Calculated properties

We ran rev-vdW-DF2//r²SCAN+rVV10 on the reaction Fe* + BCl3(g) → [1 B in Fe's place]* + FeCl3(g) at a top Fe atom (originally bonded to 5 O) on clean (011̄2) facet of α-Fe₂O₃ (simulation cell with a 1.35 nm² cross-section parallel to the surface) (remark: not checked against measurements) and found that its energy change of the conversion reaction is -0.13 eV.

We ran r²SCAN+rVV10 on the reaction Co* + NbCl5(g) → [1 Nb in Co's place, with 3 Cl adsorbed]* + CoCl2(g) at a top Co atom (originally bonded to 5 O) on clean CoO(100) (simulation cell with a 1.42 nm² cross-section parallel to the surface) (remark: not checked against measurements) and found that its energy change of the conversion reaction is -2.50 eV.